DFT results

Ga4MnLa (Pmma) was studied in r2SCAN, where its EFG V_zz (La) equals 2.00 ×10²¹ V/m², its η_Q(La) equals 0.80, its absolute value of the nuclear quadrupole coupling constant of lanthanum equals 9.98 MHz, its highest-frequency La NQR line equals 1.99 MHz, its EFG V_zz (Mn) equals 1.79 ×10²¹ V/m² and its η_Q(Mn) equals 0.96.
Within r2SCAN, Ga2Pt2Sc (P21/m) is found to have an EFG V_zz (Sc) of 5.92 ×10²¹ V/m², a η_Q(Sc) of 0.04, an absolute value of the nuclear quadrupole coupling constant of scandium of 31.5 MHz and a highest-frequency Sc NQR line of 6.74 MHz.
Ir2RuV3 (P4/mmm) was studied in r2SCAN, where its EFG V_zz (Ru) equals 8.04 ×10²¹ V/m², its η_Q(Ru) equals 0.00, its absolute value of the nuclear quadrupole coupling constant of ruthenium equals 89.5 MHz and its highest-frequency Ru NQR line equals 26.8 MHz.
Within r2SCAN, AlAuNb6 (Pm-3) is found to have an EFG V_zz (Nb) of 8.98 ×10²¹ V/m², a η_Q(Nb) of 0.03, an absolute value of the nuclear quadrupole coupling constant of niobium of 69.5 MHz, a highest-frequency Nb NQR line of 11.6 MHz, an EFG V_zz (Au) of 0.00 ×10²¹ V/m² and an EFG V_zz (Al) of 0.00 ×10²¹ V/m².
ErCr2Si2 (I4/mmm) was studied in r2SCAN, where its EFG V_zz (Cr) equals 2.30 ×10²¹ V/m², its η_Q(Cr) equals 0.00, its absolute value of the nuclear quadrupole coupling constant of chromium equals 8.35 MHz, its highest-frequency Cr NQR line equals 4.18 MHz, its EFG V_zz (Si) equals 1.69 ×10²¹ V/m² and its η_Q(Si) equals 0.00.
TaHoBa2O6 (Fm-3m) was studied in r2SCAN, where its EFG V_zz (Ba) equals 0.00 ×10²¹ V/m², its EFG V_zz (Ho) equals 0.00 ×10²¹ V/m², its EFG V_zz (Ta) equals 0.00 ×10²¹ V/m², its EFG V_zz (O) equals -0.86 ×10²¹ V/m², its η_Q(O) equals 0.00 and its absolute value of the nuclear quadrupole coupling constant of oxygen equals 0.534 MHz.
Within r2SCAN, GaPt2YGe (P4/nmm) is found to have an EFG V_zz (Y) of 4.10 ×10²¹ V/m², a η_Q(Y) of 0.00, an EFG V_zz (Ga) of -4.36 ×10²¹ V/m², a η_Q(Ga) of 0.00, an absolute value of the nuclear quadrupole coupling constant of gallium of 18.0 MHz and a highest-frequency Ga NQR line of 9.01 MHz.
VCa2SrF8 (P2/m) was studied in r2SCAN+U, where its EFG V_zz (Sr) equals 2.30 ×10²¹ V/m², its η_Q(Sr) equals 0.26, its absolute value of the nuclear quadrupole coupling constant of strontium equals 17.0 MHz, its highest-frequency Sr NQR line equals 2.81 MHz, its EFG V_zz (Ca) equals 1.84 ×10²¹ V/m² and its η_Q(Ca) equals 0.58.
SnPdRhSrSb (P4/nmm) was studied in r2SCAN, where its EFG V_zz (Pd) equals 2.76 ×10²¹ V/m², its η_Q(Pd) equals 0.00, its absolute value of the nuclear quadrupole coupling constant of palladium equals 44.0 MHz, its highest-frequency Pd NQR line equals 13.2 MHz, its EFG V_zz (Sn) equals -5.48 ×10²¹ V/m² and its η_Q(Sn) equals 0.00.
Ga6La2Sr (P6/mmm) was studied in r2SCAN, where its EFG V_zz (Sr) equals 1.33 ×10²¹ V/m², its η_Q(Sr) equals 0.00, its absolute value of the nuclear quadrupole coupling constant of strontium equals 9.80 MHz, its highest-frequency Sr NQR line equals 1.63 MHz, its EFG V_zz (La) equals 2.79 ×10²¹ V/m² and its η_Q(La) equals 0.00.
InSbO3 (R-3) was studied in r2SCAN+rVV10, where its EFG V_zz (In) equals 2.38 ×10²¹ V/m², its η_Q(In) equals 0.00, its absolute value of the nuclear quadrupole coupling constant of indium equals 44.5 MHz, its highest-frequency In NQR line equals 7.41 MHz, its EFG V_zz (Sb) equals -32.1 ×10²¹ V/m² and its η_Q(Sb) equals 0.00.
Within r2SCAN+rVV10, UHfS4 (Imma) is found to have an EFG V_zz (Hf) of 2.22 ×10²¹ V/m², a η_Q(Hf) of 0.61, an absolute value of the nuclear quadrupole coupling constant of hafnium of 181 MHz and a highest-frequency Hf NQR line of 37.2 MHz.
PbLiNaSe2 (C2/m) was studied in r2SCAN+rVV10, where its EFG V_zz (Na) equals 0.20 ×10²¹ V/m², its η_Q(Na) equals 0.56, its absolute value of the nuclear quadrupole coupling constant of sodium equals 0.506 MHz, its highest-frequency Na NQR line equals 0.266 MHz, its EFG V_zz (Li) equals 0.034 ×10²¹ V/m² and its η_Q(Li) equals 0.42.
Within r2SCAN, Sn6Co4Zr (I-42m) is found to have an EFG V_zz (Zr) of 4.72 ×10²¹ V/m², a η_Q(Zr) of 0.00, an absolute value of the nuclear quadrupole coupling constant of zirconium of 20.1 MHz, a highest-frequency Zr NQR line of 6.03 MHz, an EFG V_zz (Co) of -2.02 ×10²¹ V/m² and a η_Q(Co) of 0.07.
BaMn2Am2O7 (I4/mmm) was studied in r2SCAN+U, where its EFG V_zz (Ba) equals 8.93 ×10²¹ V/m², its η_Q(Ba) equals 0.00, its absolute value of the nuclear quadrupole coupling constant of barium equals 51.0 MHz, its highest-frequency Ba NQR line equals 25.5 MHz, its EFG V_zz (Mn) equals 0.67 ×10²¹ V/m² and its η_Q(Mn) equals 0.00.
Within r2SCAN+rVV10, C6H4BrNO2Pb (C2/c) is found to have an EFG V_zz (Br) of 11.5 ×10²¹ V/m², a η_Q(Br) of 0.98, an absolute value of the nuclear quadrupole coupling constant of bromine of 85.5 MHz and a highest-frequency Br NQR line of 49.1 MHz.
Within r2SCAN, Ga2In2Ag (Ibam) is found to have an EFG V_zz (Ga) of -1.74 ×10²¹ V/m², a η_Q(Ga) of 0.25, an absolute value of the nuclear quadrupole coupling constant of gallium of 7.18 MHz and a highest-frequency Ga NQR line of 3.63 MHz.
Within r2SCAN+U+rVV10, Cs2RbVBr6 (Fm-3m) is found to have an EFG V_zz (Cs) of 0.31 ×10²¹ V/m², a η_Q(Cs) of 0.00, an absolute value of the nuclear quadrupole coupling constant of cesium of 0.026 MHz, a highest-frequency Cs NQR line of 0.006 MHz, an EFG V_zz (Rb) of 0.00 ×10²¹ V/m² and an EFG V_zz (V) of 7.31 ×10²¹ V/m².
Within r2SCAN+rVV10, NbRb3S4 (Pnma) is found to have an EFG V_zz (Nb) of -1.47 ×10²¹ V/m², a η_Q(Nb) of 0.66, an absolute value of the nuclear quadrupole coupling constant of niobium of 11.4 MHz and a highest-frequency Nb NQR line of 1.83 MHz.
Within r2SCAN, CuYOTe (P4/nmm) is found to have an EFG V_zz (Y) of 8.77 ×10²¹ V/m², a η_Q(Y) of 0.00, an EFG V_zz (Cu) of -0.67 ×10²¹ V/m², a η_Q(Cu) of 0.00, an absolute value of the nuclear quadrupole coupling constant of copper of 3.59 MHz and a highest-frequency Cu NQR line of 1.79 MHz.
Within r2SCAN+U, distorted trirutile Ta2CrO6 is found to have an EFG V_zz (Cr) of 6.48 ×10²¹ V/m², a η_Q(Cr) of 0.69, an absolute value of the nuclear quadrupole coupling constant of chromium of 23.5 MHz, a highest-frequency Cr NQR line of 12.7 MHz, an EFG V_zz (Ta) of 11.5 ×10²¹ V/m² and a η_Q(Ta) of 0.29.
Within r2SCAN, CuCoZrHf (Amm2) is found to have an EFG V_zz (Cu) of 5.74 ×10²¹ V/m², a η_Q(Cu) of 0.05, an absolute value of the nuclear quadrupole coupling constant of copper of 30.5 MHz and a highest-frequency Cu NQR line of 15.3 MHz.
Within r2SCAN+rVV10, ZrTl2Br5F (I4mm) is found to have an EFG V_zz (F) of 0.65 ×10²¹ V/m² and a η_Q(F) of 0.00.
Within r2SCAN, SnAl2SrSi (P3m1) is found to have an EFG V_zz (Si) of -1.65 ×10²¹ V/m² and a η_Q(Si) of 0.00.
InPt2Ca2 (Immm) was studied in r2SCAN, where its EFG V_zz (Ca) equals -2.13 ×10²¹ V/m², its η_Q(Ca) equals 0.54, its absolute value of the nuclear quadrupole coupling constant of calcium equals 2.10 MHz, its highest-frequency Ca NQR line equals 0.437 MHz, its EFG V_zz (In) equals 23.2 ×10²¹ V/m² and its η_Q(In) equals 0.38.
Within r2SCAN, VTlK2O4 (Pmmn) is found to have an EFG V_zz (K) of -1.53 ×10²¹ V/m², a η_Q(K) of 0.67, an absolute value of the nuclear quadrupole coupling constant of potassium of 2.23 MHz, a highest-frequency K NQR line of 1.19 MHz, an EFG V_zz (Tl) of -19.6 ×10²¹ V/m² and a η_Q(Tl) of 0.24.
C6H12F6N2OSi (P21) was studied in r2SCAN+rVV10, where its EFG V_zz (Si) equals -0.91 ×10²¹ V/m², its η_Q(Si) equals 0.27, its EFG V_zz (O) equals -13.9 ×10²¹ V/m², its η_Q(O) equals 0.79, its absolute value of the nuclear quadrupole coupling constant of oxygen equals 8.60 MHz and its highest-frequency O NQR line equals 2.35 MHz.
Within r2SCAN, Sn5Ni3Ca2 (Ibam) is found to have an EFG V_zz (Ca) of -0.68 ×10²¹ V/m², a η_Q(Ca) of 0.35, an absolute value of the nuclear quadrupole coupling constant of calcium of 0.672 MHz and a highest-frequency Ca NQR line of 0.142 MHz.
Within r2SCAN, BaAl2O4 (Pnma) is found to have an EFG V_zz (Ba) of 30.1 ×10²¹ V/m², a η_Q(Ba) of 0.89, an absolute value of the nuclear quadrupole coupling constant of barium of 172 MHz and a highest-frequency Ba NQR line of 96.5 MHz.
Within r2SCAN, RhNiCoCr (Pmmm) is found to have an EFG V_zz (Rh) of -3.35 ×10²¹ V/m² and a η_Q(Rh) of 0.32.
C10H13ClN4O (Cc) was studied in r2SCAN+rVV10, where its EFG V_zz (O) equals -15.8 ×10²¹ V/m², its η_Q(O) equals 0.06, its absolute value of the nuclear quadrupole coupling constant of oxygen equals 9.79 MHz, its highest-frequency O NQR line equals 2.94 MHz, its EFG V_zz (Cl) equals 33.6 ×10²¹ V/m² and its η_Q(Cl) equals 0.20.
ULa3Tl3S8 (R-3m) was studied in r2SCAN+rVV10, where its EFG V_zz (Tl) equals -6.14 ×10²¹ V/m², its η_Q(Tl) equals 0.27, its EFG V_zz (La) equals 8.14 ×10²¹ V/m², its η_Q(La) equals 0.21, its absolute value of the nuclear quadrupole coupling constant of lanthanum equals 40.5 MHz and its highest-frequency La NQR line equals 8.65 MHz.